Simulation summary

PtRu₅Al₆ (Cmmm, #65) by PET-OMat-S (machine-learned potential) -> enthalpy of formation -0.75 eV/atom
ScCu₃P₂ (P-3m1, #164) by PET-OMat-S (machine-learned potential) -> enthalpy of formation -0.49 eV/atom
Nb₄Ru₂NiAl₉ (P4mm, #99) by revTPSS (remark: doubtful: it includes the strain energy of another functional's geometry) -> enthalpy of formation -0.30 eV/atom
Ta₃CoNi₂Si₃ (P3m1, #156) by r2SCAN meta-GGA -> enthalpy of formation -0.10 eV/atom
V₂SnS₄Se₂ (P3m1, #156) by r2SCAN+rVV10 (remark: doubtful) -> enthalpy of formation -0.63 eV/atom
Y₅P₄S (Immm, #71) by PET-OMat-S (machine-learned potential) -> enthalpy of formation -1.79 eV/atom
Cd₂HgZnSe₄ (Imm2, #44) by OFR2 (remark: doubtful: it includes the strain energy of another functional's geometry) -> enthalpy of formation -0.56 eV/atom
Sc₂CdGa₂ (P4/mbm, #127) by SevenNet-l3i5 (machine-learned potential) -> enthalpy of formation -0.53 eV/atom